Calculated properties

HISS predicts that Zn_i point defect near the interface of a-HfO2 on a-InGaZn4O7 (3.9 Å into the amorphous InGaZn4O7 from interface 2, bonded to 4 O at charge +2) (remark: one site in one model; shallow levels aren't counted; the defect moves or rebonds away from this site) has a stable charge across the gap of amorphous InGaZn4O7 of 2 e.

DFT-HSE06 predicts that Ga_i point defect near the interface of a-Al2O3 on a-InGaZn4O7 (on the amorphous InGaZn4O7 side of interface 1 at 1.0 Å, 5 O neighbours in the +3 state and 3 O + 1 Zn in the +1 state) (remark: one site in one model; shallow levels aren't counted; includes a wider rearrangement of the stack; the defect moves or rebonds away from this site) has a stable charge across the gap of amorphous InGaZn4O7 of 3 e.